ωB97X-D3(BJ) predicts that gaseous NbH4 (name: niobium tetrahydride) has a zero-point energy of 0.624 eV, a lowest harmonic wavenumber of 407 cm-1 and a highest harmonic wavenumber of 1901 cm-1.

ωB97X-D3(BJ) gives gaseous TiF4(thf)⁺ (doublet, in loosely held pieces, cation of: tetrafluoro(tetrahydrofuran)titanium) a zero-point energy of 3.405 eV.

ωB97X-D3(BJ) gives gaseous PtMe2⁺ (doublet, cation of: dimethylplatinum) a zero-point energy of 1.974 eV.

ωB97X-D3(BJ) predicts that gaseous cyclohexene⁺ (doublet, cation of: cyclohexene) has a zero-point energy of 3.930 eV.

ωB97X-D3(BJ) gives gaseous PhOMe (name: anisole) a zero-point energy of 3.665 eV.

ωB97X-D3(BJ) predicts that gaseous InMe(PH3)⁺ (doublet, cation of: methyl(phosphine)indium) has a zero-point energy of 1.675 eV.

ωB97X-D3(BJ) gives gaseous V(O)Me⁺ (doublet, cation of: methyloxovanadium) a zero-point energy of 1.018 eV, a lowest harmonic wavenumber of 51 cm-1 and a highest harmonic wavenumber of 3193 cm-1.

ωB97X-D3(BJ) predicts that gaseous GaMe(OMe)2⁻ (doublet, anion of: dimethoxo(methyl)gallium) has a zero-point energy of 3.179 eV.